- ordered Ta0.8Nb0.2 (I4/m): PBEsol with spin–orbit coupling phonon energy below which half of the resistivity at 77 K lies 12 meV
- Sn2Rh2Sr (P4/nmm): DFT (r2SCAN) phonon energy below which half of the resistivity at 77 K lies 7.9 meV
- ZnIrNiTi (I-4m2): DFT (r2SCAN) phonon energy below which half of the resistivity at 77 K lies 12 meV
- Ni2SrP2 (I4/mmm): DFT (r2SCAN) phonon energy below which half of the resistivity at 77 K lies 13 meV